With optB88-vdW, we obtain for L12 TaRh3 (space group Pm-3m) (remark: doubtful: it includes the strain energy of another functional's geometry) an E_form of -0.62 eV per atom.
With HSE06, we obtain for a (001) thin film of Ni4Rh3 (about 12 Å thick ({100} on the underlying cubic axes), with Ir for the outermost Rh) a magnetic moment per atom of 0.96 Bohr magnetons per atom.
Calculations on the (11-20) facet of rhombohedral Au4InMgSc2 (space group R-3m, #166) (4.7 Å film) with r2SCAN+SOC yield a WF of 4.17 eV.
Calculations on the (101) facet of tetragonal Bi2Ti4V (space group I4/mcm, #140) (11.4 Å film) with PBEsol yield a surface energy σ of 1.60 J/m².
With r2SCAN+D3(BJ)-ATM, we obtain for a neutral In vacancy in Mg7In (space group Fm-3m) (64-atom cell) (remark: doubtful) a near-Fermi-level density of states (DOS, window half-width ≈ 0.4 eV) of 0.370 states/eV per atom.
Experiment gives undoped KO3Ta (Pm-3m) a band gap of 3.4 eV. With DD-RSH-CAM, we obtain for neutral lithium at an interstitial site in monoclinic KO3Ta (space group C2/m, #12) (30-atom cell) a calculated widest DOS gap near the Fermi level EF of 4.689 eV, a calculated occupied-unoccupied gap of 2.972 eV and a total magnetic moment per cell of 1 μ_B.
Calculations on nitrogen incorporated on the oxygen sublattice in trigonal O6RuSrTe (space group P312, #149) (1 in 18) with HSE06 yield a calculated widest DOS gap near the Fermi level EF of 1.734 eV, a calculated occupied-unoccupied gap of 1.734 eV, a total magnetic moment per cell of 5 μ_B and a maximum spin magnetic moment on a single atom of 1.331 μ_B.
With rMS-RPBEl, we obtain for orthorhombic AuBaTe3Y (space group Cmcm, #63) a me* of 0.82 m₀.
Calculations on the (110) facet of B19 MoPt (5.8 Å film) with rMS-RPBEl yield a near-Fermi-level density of states (DOS, window half-width ≈ 0.2 eV) of 1.181 states/eV per atom.
With DD-r2SCANH, we obtain for rhombohedral In7Te10 (space group R32, #155) a calculated widest DOS gap near the Fermi level EF of 1.979 eV and a calculated occupied-unoccupied gap of 1.979 eV.
With r2SCAN+D3(BJ), we obtain for a two-dimensional structure of trigonal BrRhTe (space group P3m1, #156) (1 layer) an E_form of -0.54 eV per atom.
Calculations on a neutral O vacancy (site 1 of 5) in Ni2VPO7 (space group Cm) (33-atom cell) with AM05+U yield a total magnetic moment per cell of 12 μ_B and a maximum spin magnetic moment on a single atom of 1.814 μ_B.
Calculations on Ag2SnBiTe4 (space group P2/m) with HSE06 yield a near-Fermi-level density of states (DOS, window half-width ≈ 0.4 eV) of 0.215 states/eV per atom.
Calculations on a (100) film of Sc5SbSe5 (about 12 Å thick (on the ordered crystal's own axes), with In for the outermost Sc) with PBEsol yield a near-Fermi-level density of states (DOS, window half-width ≈ 0.2 eV) of 0.192 states/eV per atom.
Calculations on the (10-10) facet of hexagonal HfPdSi (space group P-62m, #189) (7.6 Å film) with r2SCAN+rVV10+SOC (remark: doubtful: it includes the strain energy of another functional's geometry) yield a surface energy σ of 2.32 J/m².
Calculations on Li substituting for Zn in Cu6Zn (space group R-3) (1 in 4) with HISS yield a near-Fermi-level density of states (DOS, window half-width ≈ 0.4 eV) of 0.220 states/eV per atom.
Calculations on yttrium incorporated on the ruthenium sublattice in layered perovskite O4RuSr2 (1 in 5) with r²SCAN yield a cell parameter a of 3.920 Å, a lattice parameter c of 12.84 Å, a ⟨d⟩ from the doped site to its 6 NNs of 2.156 Å and a ΔV/V (per-atom volumes) of 3.985 %.
With HSE06, we obtain for the (11-20) surface of NaHS (space group R3m) (11.1 Å film) a calculated bandgap energy of 4.20 eV.
Calculations on a (001) film of IrRh2 (about 11 Å thick, with Pt for the outermost Ir) with PBEsol yield a mean NN distance of 2.653 Å, a distance between the outermost atomic planes of 9.420 Å and a minimum distance d_min from a substitution site to any atom in the rest of the slab of 2.664 Å.
With r²SCAN, we obtain for a neutral zinc-on-mercury antisite defect (site 1 of 3) in orthorhombic ordered Cd0.125Hg0.5Zn0.375Te (space group Cmm2, #35) (32-atom cell, from the pure elements) a defect formation enthalpy ΔHf of -0.68 eV.
Calculations on PtNi3Ge2 (space group P4mm) with PBEsol yield a near-Fermi-level density of states (DOS, window half-width ≈ 0.4 eV) of 0.286 states/eV per atom, a GH of 21.83 GPa, an E_VRH of 63.16 GPa, a C11 of 239.3 GPa, a C12 of 176.6 GPa and a C13 of 156.1 GPa.
Calculations on Ga substituting for Sb in ZrPd2Sb (space group P63/mmc) (1 in 8) with r2SCAN+SOC yield a near-Fermi-level density of states (DOS, window half-width ≈ 0.4 eV) of 0.508 states/eV per atom.
Calculations on the (11-20) surface of TaMo2C (space group P63/mmc) (6.0 Å film) with optB88-vdW (remark: doubtful: the cells may differ in a second way, such as a distortion that only some of them made, so their differences needn't come from the stated change) yield a WF of 3.83 eV.
With HSE06, we obtain for bismuth incorporated on the tellurium sublattice in a sheet of Se2Te (1 in 12) (remark: doubtful: the cells may differ in a second way, such as a distortion that only some of them made, so their differences needn't come from the stated change) a cell parameter a of 4.080 Å, a b of 5.211 Å, a distance between the outermost atomic planes of 1.920 Å and an areal strain based on area per atom of 5.446 %.